DFT results

Formula, Symmetry, System, Theory, Remark, Result
MoWSi₃C₅, Cm, -, OFR2, doubtful: it includes the strain energy of another functional's geometry, E_form 0.29 eV/atom
Y₂SiSe (1 1 0) surface, I4₁/amd, 8.1 Å slab, HISS, doubtful: it includes the strain energy of another functional's geometry, surface energy γ 1.37 J/m2
Sr₃Ga₂P₄, C2/c, "Hg-for-Ga substitution, substituted fraction x = 1/8", vdW-DF3-opt1, doubtful: it includes the strain energy of another functional's geometry, substitution energy 1.55 eV
Co₃PdNi₄, Pmm2, "Ga-for-Co substitution (next to 6 Co, 2 Ni and 4 Pd), substituted fraction x = 1/12", PBEsol+DMFT, -, highest long-lived on-site d-electron moment in the paramagnetic (PM) phase 1.363 μ_B; highest instantaneous on-site magnetic moment of the d electrons 1.786 μ_B